DFT results

PBE predicts that a neutral vacant Zn site (site 1 of 3) in ordered Mg0.25Zn0.75O (P3m1) (pure-element reservoirs, 32-atom supercell) has an E_form of 5.42 eV.
LDA gives a neutral vacant Zr site in ordered Zr0.25Ti0.75O2 (Cmmm) (pure-element reservoirs, 48-atom supercell) an E_form of 16.35 eV.
MACE-MPA-0 (machine-learned potential) predicts that a neutral vacant O site (next to 3 Ga and 1 Sc) in ordered ScIn0.5Ga0.5O3 (P-3m1) (pure-element reservoirs, 30-atom supercell) has an E_form of 3.89 eV.
SevenNet-0+D3(BJ) (machine-learned potential) predicts that neutral antisite Zn on the Sn sublattice (site 2 of 2) in ordered Mg0.5Zn0.5SnO3 (R3) (pure-element reservoirs, 40-atom supercell) has an E_form of 3.93 eV.
PBE gives neutral antisite In on the P sublattice in ordered InP0.5Sb0.5 (P-4m2) (pure-element reservoirs, 32-atom supercell) (remark: doubtful: it includes the strain energy of another functional's geometry) an E_form of 2.13 eV.
r2SCAN+rVV10 predicts that a neutral Ga-on-Te antisite in Ga4TeSe3 (P3m1) (32-atom cell, from the pure elements) (remark: doubtful: it includes the strain energy of another functional's geometry) has an E_form of 3.07 eV.
r2SCAN gives a neutral vacant Nb site (site 3 of 3) in ordered Ta0.25Nb0.75N (Pmm2) (pure-element reservoirs, 32-atom supercell) an E_form of 2.28 eV.
PBE predicts that a neutral vacant Ta site in TiTaSi4 (F222) (pure-element reservoirs, 36-atom supercell) has an E_form of 3.43 eV.
PET-OMat-S (machine-learned potential) predicts that a neutral vacant Ti site (site 1 of 2) in ordered TiSi0.5Ge0.5 (Pmmm) (pure-element reservoirs, 32-atom supercell) has an E_form of 1.88 eV.
PET-MAD-S 1.6 (machine-learned potential) predicts that a neutral vacant C site in rock-salt tantalum carbide (tantalum-rich, 32 atoms/cell) has an E_form of -0.80 eV.
PET-OMat-S (machine-learned potential) gives a neutral vacant Pd site in Ti2IrPdSi4 (Pm) (pure-element reservoirs, 32-atom supercell) an E_form of 1.71 eV.
PBE gives a neutral Cd interstitial in Cd3HgZn4Se8 (R3m) (32-atom cell, from the pure elements) an E_form of 1.44 eV.
PBEsol predicts that the neutral Li self-interstitial in LiRh (P-6m2) (lithium-rich, 36 atoms/cell) has an E_form of 1.18 eV.
LDA predicts that a neutral vacant Nb site in a sheet of PdNb2S6 (pure-element reservoirs, 27-atom supercell) (remark: doubtful: it includes the strain energy of another functional's geometry) has an E_form of 6.56 eV.
PET-OMat-S (machine-learned potential) gives a neutral vacant Mg site (6-fold site) in Mg3Cu2As2Te (P4/mmm) (pure-element reservoirs, 32-atom supercell) an E_form of 0.80 eV.
MACE-MPA-0 (machine-learned potential) predicts that a neutral O interstitial in AlB2-type YB2 (P6/mmm) (24-atom cell, Y-rich) has an E_form of -1.91 eV.
AM05 gives a neutral vacant As site (site 5 of 7) in In6AlAs7 (P1) (pure-element reservoirs, 28-atom supercell) (remark: doubtful: it includes the strain energy of another functional's geometry) an E_form of 2.39 eV.
MACE-MPA-0+D3(BJ) (machine-learned potential) predicts that a neutral vacant Al site (site 1 of 2) in CuAgAl2Se4 (I-4) (pure-element reservoirs, 32-atom supercell) has an E_form of 3.14 eV.
PBE+D3(BJ) gives the neutral In self-interstitial in InGa2Al3N6 (P3m1) (pure-element reservoirs, 36-atom supercell) (remark: doubtful: it includes the strain energy of another functional's geometry) an E_form of 7.00 eV.
PBEsol predicts that a neutral Cu interstitial in grattarolaite (Fe3PO7) (R3m) (pure-element reservoirs, 33-atom supercell) (remark: not the ground state; doubtful) has an E_form of 0.64 eV.
SevenNet-0 (machine-learned potential) predicts that a neutral vacant Si site (site 3 of 7) in ordered Sn0.125Si0.875 (P3m1) (silicon-rich, 32 atoms/cell) has an E_form of 2.39 eV.
PBE gives the neutral O self-interstitial in ilmenite-type zinc metastannate (pure-element reservoirs, 40-atom supercell) an E_form of 2.15 eV.
SevenNet-0 (machine-learned potential) gives neutral antisite Li on the Al sublattice in Li3GaAl2O6 (C2/m) (pure-element reservoirs, 36-atom supercell) an E_form of 6.14 eV.
PET-OMAD-S (machine-learned potential) gives a neutral Li interstitial in α-tin (Fd-3m) (pure-element reservoirs, 32-atom supercell) an E_form of -0.61 eV.